{"formula": "Ba1 Bi1 Pd2", "sg": "Pmmn", "xc": "r2SCAN+rVV10", "mean Bader charge (Ba) [e]": 1.29, "mean Bader charge (Pd) [e]": -0.55, "mean Bader charge (Bi) [e]": -0.19}
{"formula": "Al1 Bi2 Ga1", "sg": "R3m", "xc": "r2SCAN+rVV10", "mean Bader charge (Ga) [e]": 0.30, "mean Bader charge (Al) [e]": 1.55, "mean Bader charge (Bi) [e]": -0.92}
{"formula": "EuCm3(PO4)4", "sg": "Cm", "xc": "r2SCAN", "mean Bader charge (Eu) [e]": 2.20, "mean Bader charge (Cm) [e]": 2.27, "mean Bader charge (P) [e]": 3.88, "mean Bader charge (O) [e]": -1.53}
{"formula": "Al1 Be3 H9", "sg": "Cc", "xc": "r2SCAN", "mean Bader charge (Be) [e]": 1.66, "mean Bader charge (Al) [e]": 2.40, "mean Bader charge (H) [e]": -0.82}
{"formula": "MgGaAlO4", "sg": "P4122", "xc": "r2SCAN", "mean Bader charge (Mg) [e]": 1.75, "mean Bader charge (Ga) [e]": 1.99, "mean Bader charge (Al) [e]": 2.59, "mean Bader charge (O) [e]": -1.58}
{"formula": "VRh4Zn3", "sg": "Pmmm", "xc": "r2SCAN", "mean Bader charge (V) [e]": 1.29, "mean Bader charge (Rh) [e]": -0.64, "mean Bader charge (Zn) [e]": 0.42}
{"formula": "B3 Ba4 N6 Sr1", "sg": "Im-3m", "xc": "r2SCAN", "mean Bader charge (Ba) [e]": 1.37, "mean Bader charge (Sr) [e]": 1.52, "mean Bader charge (B) [e]": 2.07, "mean Bader charge (N) [e]": -2.20}
{"formula": "Al1 O6 Pt1 Sr2", "sg": "P-1", "xc": "r2SCAN", "mean Bader charge (Sr) [e]": 1.63, "mean Bader charge (Pt) [e]": 1.82, "mean Bader charge (Al) [e]": 2.61, "mean Bader charge (O) [e]": -1.28}
{"formula": "Br1 F1 Hg2", "sg": "Cm", "xc": "r2SCAN+rVV10", "mean Bader charge (Hg) [e]": 0.57, "mean Bader charge (Br) [e]": -0.42, "mean Bader charge (F) [e]": -0.72}
{"formula": "Co1 Nb1 Ni6", "sg": "C2/m", "xc": "r2SCAN", "mean Bader charge (Nb) [e]": 1.27, "mean Bader charge (Co) [e]": 0.26, "mean Bader charge (Ni) [e]": -0.25}
{"formula": "PbV2Cl6", "sg": "P-31m", "xc": "r2SCAN+U+rVV10", "mean Bader charge (Pb) [e]": 1.37, "mean Bader charge (V) [e]": 1.46, "mean Bader charge (Cl) [e]": -0.72}
{"formula": "Mn1 Na2 Se6 Ti2", "sg": "C2/m", "xc": "r2SCAN", "mean Bader charge (Na) [e]": 0.86, "mean Bader charge (Mn) [e]": 1.19, "mean Bader charge (Ti) [e]": 1.77, "mean Bader charge (Se) [e]": -1.07}
{"formula": "Ga1 Hf1 Pd1", "sg": "P-62m", "xc": "r2SCAN", "mean Bader charge (Hf) [e]": 1.71, "mean Bader charge (Pd) [e]": -1.53, "mean Bader charge (Ga) [e]": -0.18}
{"formula": "Mn1 O4 Rh1", "sg": "P2_1/c", "xc": "r2SCAN+U", "mean Bader charge (Mn) [e]": 2.05, "mean Bader charge (Rh) [e]": 1.73, "mean Bader charge (O) [e]": -0.94}
{"formula": "rhombohedral Zn2GeO4", "xc": "r2SCAN", "mean Bader charge (Zn) [e]": 1.36, "mean Bader charge (Ge) [e]": 2.48, "mean Bader charge (O) [e]": -1.30}
{"formula": "Cs2 F6 Rb1 Ti1", "sg": "P-1", "xc": "r2SCAN+U", "mean Bader charge (Cs) [e]": 0.92, "mean Bader charge (Rb) [e]": 0.90, "mean Bader charge (Ti) [e]": 2.19, "mean Bader charge (F) [e]": -0.82}
{"formula": "Cr1 F3", "sg": "P4/mbm", "xc": "r2SCAN+U", "mean Bader charge (Cr) [e]": 2.12, "mean Bader charge (F) [e]": -0.71}
{"formula": "Sr2ScPt4Ge3", "sg": "P-4m2", "xc": "r2SCAN", "mean Bader charge (Sr) [e]": 1.41, "mean Bader charge (Sc) [e]": 1.57, "mean Bader charge (Pt) [e]": -1.20, "mean Bader charge (Ge) [e]": 0.14}
{"formula": "Ge2 Mg1 Ru1", "sg": "Cmcm", "xc": "r2SCAN", "mean Bader charge (Mg) [e]": 1.60, "mean Bader charge (Ru) [e]": -1.00, "mean Bader charge (Ge) [e]": -0.30}
{"formula": "Co1 Mn1 Pt1 Zn1", "sg": "F-43m", "xc": "r2SCAN", "mean Bader charge (Mn) [e]": 0.84, "mean Bader charge (Co) [e]": 0.07, "mean Bader charge (Pt) [e]": -1.29, "mean Bader charge (Zn) [e]": 0.39}
{"formula": "Ni3 Ru1 Si4 Y2", "sg": "P-4m2", "xc": "r2SCAN", "mean Bader charge (Y) [e]": 1.74, "mean Bader charge (Ni) [e]": -0.84, "mean Bader charge (Ru) [e]": -1.22, "mean Bader charge (Si) [e]": 0.07}
{"formula": "Cr1 O8 S2 Tl1", "sg": "P-3", "xc": "r2SCAN+U", "mean Bader charge (Tl) [e]": 0.89, "mean Bader charge (Cr) [e]": 2.02, "mean Bader charge (S) [e]": 4.10, "mean Bader charge (O) [e]": -1.39}
{"formula": "C1 Hf1 Se1 Ti1", "sg": "P-3m1", "xc": "r2SCAN", "mean Bader charge (Hf) [e]": 1.83, "mean Bader charge (Ti) [e]": 1.60, "mean Bader charge (C) [e]": -2.17, "mean Bader charge (Se) [e]": -1.25}
{"formula": "Ti2Mo2Rh", "sg": "I4/mmm", "xc": "r2SCAN", "mean Bader charge (Ti) [e]": 1.31, "mean Bader charge (Mo) [e]": -0.54, "mean Bader charge (Rh) [e]": -1.54}
{"formula": "Y2Ni3PtGa2", "sg": "P3m1", "xc": "r2SCAN", "mean Bader charge (Y) [e]": 1.72, "mean Bader charge (Ni) [e]": -0.68, "mean Bader charge (Pt) [e]": -1.53, "mean Bader charge (Ga) [e]": 0.06}
{"formula": "F6 Si1 V1", "sg": "R-3", "xc": "r2SCAN+U", "mean Bader charge (V) [e]": 1.68, "mean Bader charge (Si) [e]": 3.43, "mean Bader charge (F) [e]": -0.85}
{"formula": "Ag3 Au2 Zn2", "sg": "Immm", "xc": "r2SCAN", "mean Bader charge (Ag) [e]": 0.01, "mean Bader charge (Au) [e]": -0.40, "mean Bader charge (Zn) [e]": 0.38}
{"formula": "Hg4CdSe5", "sg": "I-4m2", "xc": "r2SCAN+rVV10", "mean Bader charge (Hg) [e]": 0.43, "mean Bader charge (Cd) [e]": 0.80, "mean Bader charge (Se) [e]": -0.51}
{"formula": "Ca1 O9 Sr2 Ti3", "sg": "Pm", "xc": "r2SCAN", "mean Bader charge (Sr) [e]": 1.62, "mean Bader charge (Ca) [e]": 1.63, "mean Bader charge (Ti) [e]": 2.33, "mean Bader charge (O) [e]": -1.32}
{"formula": "Ca1 Cl6 K2 Tl1", "sg": "P2_1/c", "xc": "r2SCAN+rVV10", "mean Bader charge (K) [e]": 0.87, "mean Bader charge (Tl) [e]": 1.06, "mean Bader charge (Ca) [e]": 1.59, "mean Bader charge (Cl) [e]": -0.73}
{"formula": "Mg3 Pd1", "sg": "Pnma", "xc": "r2SCAN", "mean Bader charge (Mg) [e]": 1.37, "mean Bader charge (Pd) [e]": -4.10}
{"formula": "La1 Pt1 Sr2", "sg": "Amm2", "xc": "r2SCAN", "mean Bader charge (Sr) [e]": 0.76, "mean Bader charge (La) [e]": 0.62, "mean Bader charge (Pt) [e]": -2.14}